Simulation summary

pristine RuAl (110) facet, surface Ru atom (bonded to 6 Al and 4 Ru, and to O of the adsorbate; 0.1 Å above the adsorbate-free surface's top heavy atom) beside intact adsorbed SiMe3(OH), θ = 1.00 nm⁻² by r2SCAN ΔSCF on r2SCAN+rVV10 geometries (remark: its lab check passed, but had no case like this) => core-level Ru 3d5/2 binding-energy shift (relative to the substrate's own line) 0.12 eV, initial-state part of the Ru 3d5/2 shift (relative to the substrate's own line) 0.26 eV, final-state (screening) part of the Ru 3d5/2 shift (relative to the substrate's own line) -0.14 eV